* SnGe$_{3}$ [No. 42], substitutional Ga impurity at the Sn site ($\mathrm{Ga_{Sn}}$), 1 in 8: DFT-r2SCAN ΔE$_{sub}$ -0.07 eV